{"compound": "α-quartz SiO2", "system": "K-Ga pair (K_i–Ga_Si), charge +1, spin 1/2, about C1 symmetry, nucleus: O with 1 Si at 1.62 Å, 1 Ga at 1.81 Å and 1 K at 2.77 Å, 2.47 Å from the atom with the most spin", "method": "DD-PBE0 on HSE06 geometries", "remark": "HSE06, which gave the structure, may spread the hole too far", "¹⁷O hyperfine coupling (Axx + Ayy + Azz)/3 [MHz]": -27.6, "axial component of the ¹⁷O hyperfine tensor, (A∥ − A_iso)/2 [MHz]": -24.4, "spin density integrated over the atom's Voronoi cell [electrons]": 0.134}
{"compound": "[Ti(C2H3O2)2(OH)3]⁻(aq)", "system": "distorted octahedral, singlet, ligand bound by 3 carboxyl O; ligand, in any protonation state: acetate", "method": "B3LYP-D4/C-PCM with no outer waters", "highest harmonic vibrational frequency [cm⁻¹]": 3803}
{"compound": "bare w-ZnO(10-10)", "system": "O atom (in C5H7O2; bonded to C, and to Zn of the surface; one of 2 alike) of reacted acetylacetone (enol) (split into C5H7O2 (on Zn) and H (on O)), adsorbed at a surface density of 0.75 × 10¹⁴ per cm²", "method": "r2SCAN+rVV10", "remark": "other products may be lower", "bond distance R(O–C) [angstrom]": 1.28, "d(O–Zn_surf) [angstrom]": 2.08, "vertical distance above the highest heavy atom of the adsorbate-free surface [angstrom]": 1.5}
{"compound": "amorphous In-Zn-O with In:Zn = 1:2", "system": "O atom (bonded to 1 In and 3 Zn; 3.93 Å from the defect) at an O vacancy (charge +2; the missing O was bonded to 2 In and 2 Zn; nearest metals Zn at 2.2 Å, In at 2.5 Å, In at 2.6 Å, Zn at 2.7 Å and Zn at 3.1 Å)", "method": "r2SCAN", "remark": "such values missed their lab check; a learned potential made the glass", "¹⁷O C_Q [MHz]": 2.91, "quadrupole asymmetry parameter η": 0.71}
{"compound": "aqueous reaction H2O2 + H12OSi6 (SMILES O[SiH]1[SiH2][SiH2][SiH2][SiH2][SiH2]1) → H2O + H12O2Si6 (SMILES O[SiH]1O[SiH2][SiH2][SiH2][SiH2][SiH2]1)", "system": "solutes in molecular (undissociated) form, 1 M in pure water, implicit solvation only", "method": "LC-ωPBE-D3(BJ)/SMD//B3LYP-D4", "remark": "checked against only a few measurements", "Gibbs free energy of reaction at 25 °C [kJ mol⁻¹]": -503.4}
{"compound": "the gas-phase protolysis RhF6 + CH3CH(CH3)OH → Rh(CH3CH(CH3)O)F5 + HF", "method": "transition-state theory with Eckart tunneling on r2SCAN-D4//ωB97X-D3(BJ)", "remark": "the same calculation in ωB97M-V missed its lab check on rates; in ωB97M-V at 300 °C it's limited by collisions, so only an upper bound; needs a change of spin, so may be far slower; overstated, as the saddle lies below the reactants", "base-10 logarithm of the bimolecular rate constant in cm³/(molecule·s) at 100 °C for the quartet pathway in the high-pressure limit": -15.8, "base-10 logarithm of the bimolecular rate constant in cm³/(molecule·s) at 200 °C for the quartet pathway in the high-pressure limit": -15.3, "base-10 logarithm of the bimolecular rate constant in cm³/(molecule·s) at 300 °C for the quartet pathway in the high-pressure limit": -14.9, "base-10 logarithm of the bimolecular rate constant in cm³/(molecule·s) at 400 °C for the quartet pathway in the high-pressure limit": -14.6}
{"compound": "ABC thermal ALD process for Ir on Ir(211) (A = Ir(C2H4)2(acac), B = O2, C = H2)", "system": "doses: 10 Pa for 2 s then 100 Pa for 10 s then 100 Pa for 10 s, with 5 s purges, acac: acetylacetonate", "method": "a mean-field microkinetic model on RPBE//rev-vdW-DF2 (worse than guessing on published processes)", "remark": "this model missed its lab check; every site acts as a step edge in the model; the model has no sink for the precursor's carbon, so any that stays limits growth; etching; that may be false, as this functional puts deposition too far uphill; etching may be this functional's error", "net growth per cycle (GPC) of Ir at 100 °C [atoms/nm²]": -0.81, "net growth per cycle (GPC) of Ir at 200 °C [atoms/nm²]": -7.8, "net growth per cycle (GPC) of Ir at 300 °C [atoms/nm²]": -4600, "net growth per cycle (GPC) of Ir at 400 °C [atoms/nm²]": -23000}
{"compound": "first activated complex in the rupture of the Si–N linkage of SiF3-NHSi(NH2)3 (cluster representing silicon nitride) by H2O with the participation of H3PO4 in the aqueous phase", "system": "3 further explicit waters, etchant at 1 mol/L, associative path; at this point: Si-O forms", "method": "B3LYP-D4/C-PCM", "r(Si–N_leaving) [angstrom]": 1.674, "imaginary frequency magnitude [cm⁻¹]": 80, "r(Si–O, forming) [angstrom]": 3.153, "attack angle relative to the bond to the leaving group [degrees]": 83}
{"compound": "the gas-phase protolysis HfCl4 + PH3 → Hf(PH2)Cl3 + HCl", "method": "PBE0-D3(BJ)//ωB97X-D3(BJ)", "remark": "the same calculation in ωB97M-V missed its lab check on transition metals' reaction enthalpies", "H(products) − H(reactants) at 298 K [kJ mol⁻¹]": 137.0}
{"compound": "HfZrO4", "space_group": "P21", "system": "Rh on Hf's site, an ordered alloy", "method": "r2SCAN", "remark": "the spin is unsure", "Rh local moment for q = -2 (PAW sphere) [Bohr magnetons]": 0.84}
{"compound": "monoclinic ZrO2(-111) hydroxylated to 4.5 bridged OH groups/nm²", "system": "C atom (bonded to 2 H, N and C; one of 4 alike) of intact adsorbed Zr(NEtMe)4, adsorbed at a surface density of 0.75 × 10¹⁴ per cm²", "method": "r2SCAN ΔSCF on r2SCAN+rVV10 geometries", "remark": "not checked against measurements; a bond of the surface opens", "C 1s XPS binding-energy shift from gaseous TEMAZ C bonded to 2 H, N and C [eV]": -0.91, "initial-state part of the C 1s shift (relative to C bonded to 2 H, N and C in gaseous Zr(NEtMe)4) [eV]": 0.34, "final-state (screening) part of the C 1s shift (relative to C bonded to 2 H, N and C in gaseous Zr(NEtMe)4) [eV]": -1.25}
{"compound": "gaseous ZrF2(OH)2", "system": "name: difluorodihydroxozirconium", "method": "binary-encounter-Bethe (BEB) theory on G0W0 levels//ωB97X-D3(BJ)", "remark": "not checked against measurements", "total electron ionization cross section at 200 eV [Å²]": 9.22, "total electron ionization cross section at 500 eV [Å²]": 5.90, "total electron ionization cross section at 1000 eV [Å²]": 3.71}
{"compound": "a Si dangling bond (backed by two C and one N) with added OH near the interface of nitrided SiO2 on 4H-SiC(11-20)", "system": "0.7 Å into the 4H-SiC from interface 1", "method": "HISS", "remark": "one site in one model; shallow levels aren't counted; a lower structure may be missing; its depth differs with its charge", "stable net charge throughout the forbidden gap of the 4H polytype of SiC [e]": 0.00}
{"compound": "c-In2O3", "system": "interstitial F, charge state 0, C1 symmetry", "method": "HSE06 at r2SCAN's lattice", "mean F–In distance (defect F to 2 In neighbours) [angstrom]": 2.145}
{"compound": "lone Mn adatom on 1.5% biaxially compressed W(110)", "method": "r2SCAN+rVV10", "shortest adatom–W bond length at the saddle point of the hop with the lowest activation energy [angstrom]": 2.58, "height h at the TS of the most favorable hop, above the top atom of the clean surface [angstrom]": 2.17, "Bader charge at the saddle point of the lowest-barrier hop [e]": 0.35, "adatom local spin magnetic moment, magnitude, by Hirshfeld analysis at the saddle of the minimum-barrier hop [Bohr magnetons]": 4.37}
{"compound": "TiAl3", "space_group": "I4/mmm", "system": "Bi on Ti's site, rich limits set by the pure elements or spontaneous vacancies, ignoring other compounds", "method": "RPBE on r2SCAN geometries", "remark": "not checked against measurements", "solution energy of Bi under Ti-rich conditions, relative to bulk Bi [eV]": 3.87, "solution energy of Bi under Al-rich conditions, relative to bulk Bi [eV]": 2.32}
{"compound": "reaction [Cu(C2H3O2)2(H2O)3] + C2H3O2⁻ ⇌ [Cu(C2H3O2)3(H2O)2]⁻ + H2O in aqueous solution", "system": "ligand, in any protonation state: acetate", "method": "r2SCAN-D4/SMD//B3LYP-D4 with no outer waters", "remark": "the same calculation in ωB97M-V/SMD missed its lab check; the method's mean absolute error on like measurements is 10.1 log units", "binding constant expressed as log10 K at 25 °C": 4.8}
{"compound": "anatase TiO2", "space_group": "I41/amd, tetragonal", "system": "Y-Al pair (Y_Ti–Al_Ti), charge -1, spin 1/2, about Cs symmetry, nucleus: Ti with 6 O at 1.83 to 2.16 Å, 2.16 Å from the atom with the most spin", "method": "HSE06", "remark": "this charge is never the stable one", "⁴⁷Ti hyperfine matrix eigenvalue with the smallest absolute value [MHz]": 2.44, "intermediate-magnitude principal value of the ⁴⁷Ti hyperfine tensor [MHz]": 2.75, "largest-magnitude principal value of the ⁴⁷Ti hyperfine tensor [MHz]": 3.00, "core-polarization (CP) term of the ⁴⁷Ti contact hyperfine interaction [MHz]": -0.90}
{"compound": "GaN", "system": "Ga-P pair (Ga_i–P_N), total spin moment of 0 μB in the +3 charge state and 1 μB in the +2 charge state, with a metastable structure in the +3 charge state", "method": "DD-r2SCAN", "remark": "one charge is never the lowest (negative U); such barriers missed their lab check, and real ones can be far lower", "classical electron capture barrier at charge +3 from the configuration coordinate diagram [eV]": 0.67, "activation barrier for capture of an electron at charge +3, Marcus model [eV]": 0.20, "ΔEb for hole capture, q = +2 (classical, from potential energy curves along the configuration coordinate) [eV]": 0.60, "Marcus hole-capture barrier, q = +2 [eV]": 0.43}
{"compound": "Zr at the Ru(0001)/TiN(111) coincidence interface with N-terminated TiN", "system": "solute coverage 1 atom per 1.01 nm², 16:13 coincidence cell, 13.9° rotation, TiN strained 0.3% and 0.3%", "method": "r2SCAN", "remark": "this method missed its lab check; an idealized interface, with no sites tried inside the TiN", "Rice-Wang change in cleavage work per impurity atom (negative when embrittling), impurity left on the TiN side of the cleaved interface [eV]": -0.92, "solute effect on work of separation, ΔW_sep per unit area, solute on the TiN cleavage surface [J/m2]": -0.15}
{"compound": "amorphous In-Zn-O with In:Zn = 1:5", "system": "O atom (bonded to 2 In and 2 Zn; 2.76 Å from the defect) at interstitial H (charge -1; as a hydroxyl; nearest metals Zn at 2.4 Å, Zn at 2.4 Å, Zn at 2.6 Å, Zn at 2.8 Å and In at 2.9 Å)", "method": "r2SCAN", "remark": "not checked against measurements; a learned potential made the glass; it may ionize in a larger cell; metals trap two of the electrons, and in HSE06 such forms are almost never as stable as charge +1; without the cell's charged background, about 0.2 eV higher per unit of positive charge; with the core hole its sign may differ", "initial-state O 1s core-level binding energy shift relative to the O average in the defect-free film [eV]": 0.27, "initial-state oxygen 1s core-electron binding energy minus that of the same atom without the defect [eV]": 0.21}
{"compound": "V_O near the SiO2/Al0.25Ga0.75N interface on the polar faces of Al0.25Ga0.75N", "system": "SiO2/Al0.25Ga0.75N interface #2 (N-polar, (000-1)), 4.7 Å on the amorphous SiO2 side, bonded to 2 Si", "method": "HSE06", "remark": "one site in one model; a metastable level; its rebonding leaves an atom further out short of a bond; this method missed its lab check", "ET,vert(+1→+2) − EV(Al0.25Ga0.75N) [eV]": 0.32, "E_rel (q: +1 → +2, after the vertical transition) [eV]": 1.97, "mass-weighted displacement ΔQ between charge states +2 and +1 [amu^½ Å]": 4.5}
{"compound": "amorphous In-Zn oxide (In:Zn = 1:3)", "system": "O atom (neighbours Zn at 1.95 Å (which has 4 O), In at 2.06 Å (5 O), In at 2.11 Å (6 O), Zn at 2.25 Å (4 O); 2.61 Å from the defect) at an O vacancy with one H 2.1 Å away (charge -1; as H on metal; the missing O was bonded to 2 In and 2 Zn; the metals nearest to the vacant site are Zn at 1.7 Å, In at 2.0 Å, Zn at 2.3 Å, In at 2.6 Å and Zn at 2.6 Å)", "method": "r2SCAN", "remark": "such values missed their lab check; a learned potential made the glass; it may ionize in a larger cell; metals trap two of the electrons, and in HSE06 such forms are almost never as stable as charge +1", "¹⁷O C_Q [MHz]": -2.06, "quadrupole asymmetry parameter η": 0.66}
{"compound": "Si", "system": "C-Pt pair (C_i–Pt_Si), total spin moment of 1 μB in the +1 charge state and 0 μB in the 0 charge state, with a metastable structure in the +1 charge state", "method": "HISS", "remark": "the same atoms are lower as another defect; the spin is unsure; this method missed its lab check", "ε(+1/0) − Ev [eV]": 0.23, "Ec − ε(+1/0) [eV]": 1.19}